HF adsorbed on Al/Ir-terminated IrAl(110) / RPBE//rev-vdW-DF2 (remark: the same calculation in rev-vdW-DF2 missed its lab check) / surface binding energy of the adsorbate, E_b (negative if bound) 0.00 eV
monoclinic ZrHfO4 (Pc, no. 7), substitutional N impurity at the O site next to an O monovacancy, polar orthorhombic phase, Hf and Zr in alternate (001) planes, charge -1, on the O site with 2 Hf at 2.12 to 2.24 Å and 2 Zr at 2.15 to 2.26 Å and the O site with 2 Hf at 2.13 to 2.25 Å and 2 Zr at 2.13 to 2.26 Å, atom: N with 2 Hf at 2.08 to 2.13 Å, 2 Zr at 2.11 to 2.23 Å and 3 O at 2.59 to 2.70 Å, part of the defect / PBEsol ΔSCF on r²SCAN geometries (remark: such values missed their lab check) / N 1s BE shift referenced to the nitrogen-on-oxygen defect with charge -1 0.10 eV
free pair of neutral carbon and rhenium atoms, lowest-energy state found, separate α and β spatial orbitals / scalar-relativistic r²SCAN / excess of α over β electrons at an interatomic distance of 1.2 Å 3 / excess of α over β electrons at an interatomic distance of 1.3 Å 3 / excess of α over β electrons at an interatomic distance of 1.4 Å 3 / excess of α over β electrons at an interatomic distance of 1.5 Å 3
amorphous SiO2 with 4.1 OH/nm², reaction Mo(CO)6 → Mo(CO)5* + CO at a full inhibitor layer of CF3COOH (bound by CF3COOH + OH* → C2O2F3* + H2O; 3.4 per nm²), cell footprint 1.45 nm², gas pressure set to 10 Pa / transition-state theory on ωB97M-V//r²SCAN+rVV10 (remark: not checked against measurements; an unconfirmed saddle; one patch of a glass that a learned potential made; the slab has a lower form; with estimated vibrations) / log10(k/s⁻¹) from the adsorbed state at 250 °C -2.3
native oxide of Co metal (wurtzite CoO(0001) model, 5.7 bridging OH groups per nm²), reaction MoF6 → MoF5* + F*, cell footprint 1.40 nm², gas pressure set to 10 Pa / transition-state theory on HSE06-D3(BJ)//r²SCAN+rVV10 (remark: r2SCAN+rVV10 missed its lab check on sticking probabilities; a higher saddle may lie on the way; a lower path may exist; a structure isn't fully relaxed; includes a rearrangement of the surface; its electronic state is in doubt; other bonds change too; the saddle may be that of another motion) / lg(r_net / s⁻¹) per site, competing pathways excluded, T = 150 °C -0.1 / lg(r_net / s⁻¹) per site, competing pathways excluded, T = 250 °C 0.2 / lg(r_net / s⁻¹) per site, competing pathways excluded, T = 350 °C 0.4 / lg(r_net / s⁻¹) per site, competing pathways excluded, T = 450 °C 0.6
the gas-phase dissociative electron attachment e⁻ + SeH(NH2) → Se(NH2) + H⁻ / CCSD(T)//ωB97X-D3(BJ) (remark: not checked against measurements) / 0 K thermochemical threshold energy 2.11 eV
gas-phase reaction NH3 + cyclo[CH2SiH2CH2SiH2] → CH3SiH2CH2SiH2NH2, second reactant: a molecular model of a carbosilane ring of two Si; surface modeled: a low-k organosilicate / ωB97X-D3(BJ) / ΔS‡(298 K, 1 bar) relative to separated reactants on the singlet surface -144.7 J/(mol K) / ZPVE term in the enthalpy barrier for the singlet channel with respect to infinitely separated reactants 4.9 kJ mol⁻¹
a-In-Zn-O (In:Zn = 1:1) containing an H_i defect, simulation cell of 162 atoms, sample ID 3, Fermi level at the conduction band bottom, energies vs. ½H2 / DFT-r2SCAN (remark: a learned potential made the glass; not checked against measurements) / formation energy E^f[X^q] of the lowest-energy site, q = +1 -1.42 eV / energy of formation at the most favourable site (charge -1, only the hydride included at -1) 1.39 eV
amorphous InGaZnO4 (a-InGaZnO4), O atom (bonded to 1 In and 2 Ga; 3.49 Å from the defect) at interstitial H (charge -1; as a hydroxyl; nearest metals Ga at 2.4 Å, Zn at 2.6 Å, In at 2.8 Å, Ga at 3.1 Å and Zn at 3.3 Å) / HSE06 on r²SCAN geometries (remark: such values missed their lab check; a learned potential made the glass; metals trap two of the electrons, and in HSE06 such forms are almost never as stable as charge +1; includes a lasting rearrangement of the glass) / nuclear quadrupole coupling constant C_Q of ¹⁷O 5.69 MHz
the gas-phase reaction [Zr(SiH3)4]2 → 2 Zr(SiH3)4 / a collision-limit estimate on ωB97M-V//PBE0-D3(BJ) (remark: not checked against measurements; unsure, as CCSD(T) disagrees; a species has a lower, rearranged form) / common logarithm of an upper bound on the high-pressure-limit rate constant in s⁻¹ at 200 °C -20.6 / common logarithm of an upper bound on the high-pressure-limit rate constant in s⁻¹ at 300 °C -12.7 / common logarithm of an upper bound on the high-pressure-limit rate constant in s⁻¹ at 400 °C -7.2
cubic AlRu (Pm-3m, no. 221), Co substituting for Al at the (110) antiphase boundary, 1/2[1-11] shift, after a sideways translation away from the ideal geometry / DFT-r2SCAN (remark: not checked against measurements; this method probably overstates the magnetism) / E_seg at the site nearest the fault plane, negative for binding -0.109 eV
bare α-Al2O3(0001), ordered monolayer of the thiol C12H10S (R-SH → RS* + H*, R = biphenyl-4-yl, H* on a surface anion), 3.41 molecules per nm², 2 per cell / rev-vdW-DF2 (remark: this kind of calculation missed its lab check; such changes were mostly too negative) / ΔWF upon coating (vacuum-level offset, band bending not included) 0.58 eV